Within GAM, Be2Si2As3P (C2, No. 5) is found to have an electron effective mass m* of 0.47 m_e.
A neutral Au vacancy (site 1 of 2) in Au4In10Bi (P-1) (30-atom cell) was studied in r2SCAN, where its average outward relaxation of the first-neighbor shell around the defect equals -0.135 angstrom and its displacement d_max of the most displaced host atom equals 0.369 angstrom.